According to r2SCAN+U, CaGe2VO7 (C2) has a principal component of the electric field gradient at the calcium site of 4.74 ×10²¹ V/m², a Ca-site field-gradient asymmetry parameter of 0.82, a magnitude of C<sub>Q</sub>(Ca) of 4.68 MHz, a highest pure quadrupole resonance frequency of calcium of 0.930 MHz, a principal component of the electric field gradient at the germanium site of -7.53 ×10²¹ V/m² and a Ge-site field-gradient asymmetry parameter of 0.64.
At the r2SCAN+rVV10 level, Ga3I2Br (Cmcm) shows a principal component of the electric field gradient at the iodine site of 29.3 ×10²¹ V/m², an I-site field-gradient asymmetry parameter of 0.03, a magnitude of C<sub>Q</sub>(I) of 487 MHz, a highest pure quadrupole resonance frequency of iodine of 146 MHz, a principal component of the electric field gradient at the bromine site of -28.0 ×10²¹ V/m² and a Br-site field-gradient asymmetry parameter of 0.02.